Computed values

Q: What does LAK give for TiIrGe (space group Pnma)?
A: The density of states N(E) averaged over approximately E_F ± 0.4 eV is 0.627 states/eV per atom.

Task: estimate the rigid-ion Morse (force field) result for TiSiO₄ (titanium orthosilicate) (space group Cmmm).
Answer: lowest Γ-point phonon frequency excluding acoustic modes (imaginary reported as negative) 37.97 cm^-1